the homogeneous gas reaction VCl4 + CH3 → VCl3 + CH3Cl (abstraction route) was studied in ωB97M-V//ωB97X-D3(BJ), where its Eckart-barrier tunneling enhancement factor at the highest saddle point at 100 °C equals 1.2, its Eckart-barrier tunneling enhancement factor at the highest saddle point at 200 °C equals 1.1, its Eckart-barrier tunneling enhancement factor at the highest saddle point at 300 °C equals 1.1 and its Eckart-barrier tunneling enhancement factor at the highest saddle point at 400 °C equals 1.1. Within ωB97M-V//ωB97X-D3(BJ), the gas-phase ligand exchange Ni(Me-amd)2 + SiH2Cl2 → Ni(Me-amd)Cl + SiH2ClN(C(CH3)(NCH3))(CH3) (Me-amd: N,N'-dimethylacetamidinate) (remark: spin-contaminated) is found to have a ratio of the Eckart tunneling-corrected to the uncorrected rate constant at 100 °C (highest TS, singlet pathway) of 1, a ratio of the Eckart tunneling-corrected to the uncorrected rate constant at 200 °C (highest TS, singlet pathway) of 1, a ratio of the Eckart tunneling-corrected to the uncorrected rate constant at 300 °C (highest TS, singlet pathway) of 1 and a ratio of the Eckart tunneling-corrected to the uncorrected rate constant at 400 °C (highest TS, singlet pathway) of 1.